Simulation summary

We ran DFT-r2SCAN on TaRu<sub>2</sub>Zn (P4/mmm, #123) and found that its interband imaginary permittivity ε″ at 3 eV is 24 and its interband imaginary permittivity ε″ at 5 eV is 15.

We ran DFT-r2SCAN on Rh<sub>2</sub>AgB (P-3m1, #164) and found that its interband imaginary permittivity ε″ at 3 eV is 8.6 and its interband imaginary permittivity ε″ at 5 eV is 6.8.

We ran DFT-r2SCAN on Pd<sub>7</sub>InP<sub>2</sub> (I4/mmm, #139) and found that its interband imaginary permittivity ε″ at 0.5 eV is 46, its interband imaginary permittivity ε″ at 0.75 eV is 30, its interband imaginary permittivity ε″ at 1 eV is 28, its interband imaginary permittivity ε″ at 1.25 eV is 39, its interband imaginary permittivity ε″ at 1.5 eV is 30 and its interband imaginary permittivity ε″ at 2 eV is 20.

When Sc<sub>3</sub>MgPd<sub>2</sub> (P4/mmm, #123) is calculated with DFT-r2SCAN, the interband imaginary permittivity ε″ at 0.5 eV is 52, the interband imaginary permittivity ε″ at 0.75 eV is 31, the interband imaginary permittivity ε″ at 1 eV is 20, the interband imaginary permittivity ε″ at 1.25 eV is 16, the interband imaginary permittivity ε″ at 1.5 eV is 13 and the interband imaginary permittivity ε″ at 2 eV is 9.9.